{"compound": "(1 1 0)-oriented MoRu3Al2 surface", "space_group": "P4/mmm, #123", "system": "film thickness 4.2 Å", "method": "r2SCAN meta-GGA", "workfunction [eV]": 4.80}
{"compound": "Ti4MnCu", "space_group": "P4/mmm, #123", "system": "neutral titanium-on-copper antisite defect, periodic cell with 24 atoms", "method": "PBEsol+DMFT", "highest long-lived on-site d-electron moment in the paramagnetic (PM) phase [μ_B]": 0.906, "largest instantaneous d-shell magnetic moment [μ_B]": 1.894}